Calculations on Ba2 Sr1 Te4 Y1 (space group P2/m) (using the SrCa₂YTe₄ cell parameters) with MACE-MPA-0 (machine-learned potential) yield a Voigt–Reuss–Hill shear modulus of 29.13 GPa, a Young's modulus (Voigt–Reuss–Hill average) of 76.52 GPa, a ν_VRH of 0.314, a polycrystalline longitudinal sound velocity of 4.190 km/s, an aggregate shear-wave velocity VS of 2.184 km/s and a Debye temperature from elastic constants of 227.6 K.
With WC, we obtain for Ge1 Li1 Na1 O6 Te1 (space group R3) (using the NaLiTiTeO₆ cell parameters) an orientationally averaged effective hole mass (harmonic average) of 4.635 m0.
With r2SCAN+D3(BJ), we obtain for Mo2 Re2 S1 Se7 (space group Cm) a volume of 20.1 Å3/atom.
With AM05, we obtain for silver(I) oxide (Ag₂O) (space group Pnma) a DOS near EF (about ±0.4 eV) of 0.247 states/eV per atom.
Calculations on Al1 B1 Ga1 Sb3 (space group Cm) with DFT-PBEsol yield a minimum optical phonon frequency ω_min at the Γ point (imaginary modes negative) of 54.34 cm^-1.
Calculations on Ca1 O9 Ta7 (space group P4/mmm) with MACE-MPA-0 (machine-learned potential) yield a Voigt–Reuss–Hill shear modulus of 71.96 GPa, a Young's modulus (Voigt–Reuss–Hill average) of 192.6 GPa, an elastic stiffness c11 of 359.9 GPa, an elastic stiffness c12 of 139.5 GPa, an elastic stiffness c13 of 141.3 GPa and an elastic stiffness c33 of 249.2 GPa.
With SevenNet-0+D3(BJ) (machine-learned potential), we obtain for Ga1 In6 N8 Sc1 (space group P3m1) an incompressibility of 131 GPa.
Calculations on Sc2V2AsP3O16 (space group Cm) (spins alternating (001) planes) with r2SCAN0 yield a calculated band gap Eg of 4.75 eV.
With r2SCAN+rVV10, we obtain for Co2Ag3Al3 (space group P4/mmm) (at 7.5 GPa) a DOS near EF (about ±0.2 eV) of 0.344 states/eV per atom, a spin polarization around the Fermi energy of -14.04 % and a maximum local spin moment of 1.107 μ_B.
Calculations on Cd3 La1 Zr2 (space group P4/mmm) (using the Mg₃LaZr₂ cell parameters) with BEEF-vdW yield a DOS near EF (about ±0.2 eV) of 1.110 states/eV per atom.
With DFT-r2SCAN, we obtain for Br4 Li2 Mg1 (space group Cmmm) a volume of 23.4 Å3/atom.
With revTPSS, we obtain for Ru4 W1 (space group I4/m) (using the WAl₄ cell parameters) a DOS near EF (about ±0.2 eV) of 1.203 states/eV per atom.
With DFT-r2SCAN, we obtain for CdZn3S3Te (space group R3m) a volume of 22.9 Å3/atom.
With BLYP, we obtain for HfAgSi2 (space group P4/nmm) a volume of 18.0 Å3/atom.
Calculations on Pt1 Si2 (space group Pnnm) with DFT-PBEsol yield a volume of 15.8 Å3/atom.
With DFT-HSE06, we obtain for Ba4Sr3MgGe4 (space group Pm) (+2.25% biaxial strain in the (001) plane) a calculated smallest valence-to-conduction band gap at the same k-point of 0.585 eV, a strain energy Es of 5.136 meV atom⁻¹ and a mean in-plane normal stress in the tension-positive convention of 0.976 GPa.
Calculations on Y2Mn3FeSi4 (space group P-4m2) (+1.5% shear strain between [001] and [110]) with PBEsol+DMFT yield a largest long-lived d-shell local moment in the paramagnetic state of 1.994 μ_B and a largest instantaneous d-electron local moment of 2.585 μ_B.
Calculations on tristrontium tungstate (Sr₃WO₆) (space group Fm3̄m) (under 3 GPa pressure) with DFT-PBEsol (remark: doubtful) yield an orientationally averaged effective hole mass (harmonic average) of 1.666 m0.
Calculations on C6H12O6Re2S2 (space group P-1) with rVV10 yield a calculated smallest valence-to-conduction band gap at the same k-point of 1.942 eV.
With DFT-PBEsol, we obtain for bismuth(III) sulfide (Bi₂S₃) (space group P31c) (biaxial ε∥ = +1.6%, (0001) plane) an orientationally averaged effective hole mass (harmonic average) of 0.522 m0, a strain energy Es of 2.271 meV atom⁻¹ and a mean in-plane normal stress in the tension-positive convention of 0.959 GPa.
With DFT-r2SCAN, we obtain for Fr2NiF6 (space group Fm-3m) (+0.75% biaxial strain in the (001) plane) (remark: doubtful) a CBM effective mass of 5.66 m0.
Calculations on Cu1 F1 Se1 Sr1 (space group P4/nmm) (biaxial ε∥ = -1.5%, (001) plane) with DFT-r2SCAN yield a strong-absorption onset (α = 10 μm⁻¹) of 3.110 eV, a 589 nm reflectivity of 20.24 %, a 589 nm refractive index of 2.632, an extinction coefficient at 589 nm of 0.089, a 193 nm refractive index of 2.626 and an extinction coefficient at 193 nm of 0.979.
Calculations on Co1 Fe1 Ni6 (space group Pmm2) with DFT-PBEsol (remark: doubtful) yield a net magnetization of 1.02 Bohr magnetons per atom.
With DFT-PBEsol, we obtain for Ag3 Au1 Ti3 (space group Cmmm) (biaxial ε∥ = -0.8%, (010) plane) a longest Au bond length in the first coordination shell of 3.288 Å and a strain component in the direction normal to (010) of 0.959 %.